Simulation summary

| Crystal | Space group | System | Functional | Remark | E(2+/0) - E_VBM [eV] | Pressure derivative of the (+2/0) level position above the valence-band maximum [meV/GPa] | ∂(E_CBM − ε(+2/0))/∂P [meV/GPa] |
|---|---|---|---|---|---|---|---|
| ordered Hf0.5Zr0.5O2 | No. 7 | S atom occupying an O lattice site (S(O)), an ordered alloy, in its lowest form at each charge | HSE06 hybrid DFT | not checked against measurements | 1.96 | -15 | 26 |